Calculated properties

HSE06 predicts that ordered Cd$_{0.6}$Mg$_{0.4}$S$_{0.2}$Te$_{0.8}$ (Cm) has a ρ$_{calc}$ of 4.761 g/cm³, an average nearest-neighbor distance of 2.688 Å, a unit cell dimension a of 14.96 Å, a cell length b of 4.518 Å, a lattice parameter c of 11.03 Å and a β (conventional cell) of 119.7 degrees.

r²SCAN predicts that NbRu3 (I4/mmm) has a ρ$_{calc}$ of 11.27 g/cm³, an average nearest-neighbor distance of 2.730 Å, a unit cell dimension a of 3.861 Å, a lattice parameter c of 7.835 Å and an average Ru-site bond length (12 nearest neighbors) of 2.743 Å.

PBEsol gives ZrRu$_3$Ge$_2$Si$_2$ (Pm) a ρ$_{calc}$ of 8.474 g/cm³, an average nearest-neighbor distance of 2.470 Å, a unit cell dimension a of 4.771 Å, a cell length b of 4.168 Å, a lattice parameter c of 5.929 Å and a β (conventional cell) of 97.91 degrees.

r²SCAN predicts that Sc$_2$YSe (R3m) has a ρ$_{calc}$ of 4.181 g/cm³, an average nearest-neighbor distance of 2.884 Å, a unit cell dimension a of 3.663 Å, a lattice parameter c of 26.43 Å and an average Y-site bond length (6 nearest neighbors) of 3.455 Å.